Simulation summary

compound  functional  remark  binding energy of the free neutral atom to the sheet (positive if bound) [eV]
Pt adatom on free-standing phosphorene  r2SCAN+rVV10  not checked against measurements  5.12
interstitial H inside the layer in free-standing monolayer 2H-MoS2  DFT-HSE06  the same atoms are lower as another defect; not checked against measurements  0.41